r²SCAN gives monoclinic Mg2Ag5Ga2 in C2/c a minimum Ag–Ga interatomic distance of 2.68 Å and a minimum Mg–Ag interatomic distance of 2.75 Å.
r²SCAN predicts that tetragonal Y2HfGe2 in P4/mbm has a minimum Hf–Ge interatomic distance of 2.85 Å and a minimum Y–Ge interatomic distance of 2.90 Å.
r²SCAN predicts that orthorhombic Ta14VW in Cmmm has a minimum Ta–W interatomic distance of 2.77 Å, a minimum Ta–V interatomic distance of 2.78 Å and a Ta–Ta nearest-neighbor distance of 2.84 Å.
r²SCAN+U predicts that triclinic bismuth nickelate has a minimum Ni–O interatomic distance of 2.02 Å and a minimum Bi–O interatomic distance of 2.08 Å.
r²SCAN+rVV10 gives C13H10CdFNO5 in P-1 a minimum H–O interatomic distance of 0.98 Å, a minimum H–C interatomic distance of 1.08 Å, a minimum C–O interatomic distance of 1.26 Å, a minimum N–C interatomic distance of 1.33 Å, a minimum C–F interatomic distance of 1.35 Å and a C–C nearest-neighbor distance of 1.38 Å.
r²SCAN predicts that monoclinic NaY(NH2)4 in Cc has a minimum N–H interatomic distance of 1.02 Å, a minimum Y–N interatomic distance of 2.35 Å and a minimum Na–N interatomic distance of 2.49 Å.
r²SCAN gives tetragonal barium tantalum oxynitride (BaTaO2N) in P4mm a minimum Ta–N interatomic distance of 1.84 Å, a minimum Ta–O interatomic distance of 2.04 Å and a minimum Ba–O interatomic distance of 2.84 Å.
r²SCAN gives Sc2CoAuGa4 in Amm2 a minimum Co–Ga interatomic distance of 2.43 Å, a Ga–Ga nearest-neighbor distance of 2.48 Å, a minimum Au–Ga interatomic distance of 2.59 Å, a minimum Sc–Co interatomic distance of 2.68 Å and a minimum Sc–Au interatomic distance of 2.79 Å.